{"formula": "ordered MoSe0.5Te1.5", "sg": "Imm2", "xc": "LDA", "remark": "doubtful", "CBM effective mass [m_e]": 0.51}